First-principles data

Fe4Co2PtNi9 intermetallic (No. 47); LDA; density of states within about 0.4 eV of the Fermi level 0.980 states/eV per atom; spin polarisation near the Fermi level -51.50 %; largest spin moment on one atom 2.769 μB
palladium tin sulfide PdSnS4 (No. 12), S_Sn⁰ center, 36-atom cell, from the pure elements; r2SCAN+D3(BJ); formation energy 3.23 eV